According to r2SCAN+rVV10, AgMg (110)/SnO2 (110) has an equilibrium interface separation deq of 1.38 angstrom.
At the r2SCAN+rVV10 with dielectric-dependent hybrid r2SCAN band edges level, the ZnGeAs2 (101) (I-42d)/ZnSnAs2 (101) (I-42d) heterointerface, coincidence cell 2 (remark: not checked against measurements) shows a VBO (ZnGeAs2 relative to ZnSnAs2) of 0.00 eV and a CBO (ZnGeAs2 relative to ZnSnAs2) of 0.35 eV.